Task: estimate the DFT (r2SCAN) result for monoclinic AlTeS [P21/c].
Answer: mean distance between the aluminum site and the 5 closest atoms 2.457 Å

Q: What does DFT (r2SCAN) give for IrPt2Al4 [C2/m]?
A: The mean distance between the aluminum site and the 5 closest atoms is 2.577 Å.

Task: estimate the DFT (r2SCAN) result for monoclinic Al2Cr2C3 [C2/m].
Answer: mean distance between the aluminum site and the 5 closest atoms 2.134 Å